First-principles data

crystal & case & functional & remark & log10 of the reaction rate per free site (s⁻¹) from the gas phase at 1 Torr and 100 °C & log10 of the reaction rate per free site (s⁻¹) from the gas phase at 1 Torr and 200 °C & log10 of the reaction rate per free site (s⁻¹) from the gas phase at 1 Torr and 300 °C & log10 of the reaction rate per free site (s⁻¹) from the gas phase at 1 Torr and 400 °C & log10 k for the surface reaction of the adsorbed reactant (k in s⁻¹, 100 °C) & log10 k for the surface reaction of the adsorbed reactant (k in s⁻¹, 200 °C) \\
\hline
α-cristobalite SiO2(101) slab with 4.9 single Si–OH groups per square nanometer of surface & reaction O-Si(SiCl3)Cl2* + H2O2 → O-Si(SiCl3)Cl(OOH)* + HCl (co-reactant's ligand exchange; following O-H* + Si2Cl6 → O-Si(SiCl3)Cl2* + HCl; the grafted Si is bonded to one O of the surface; SiCl3 = trichlorosilyl), 1.63 nm² cell & transition-state theory on HSE06-D3(BJ)//r2SCAN+rVV10 with a ωB97M-V cluster correction & r2SCAN+rVV10 missed its lab check on barriers & -3.9 & -3.0 & -2.4 & -1.9 & 0.1 & 2.6 \\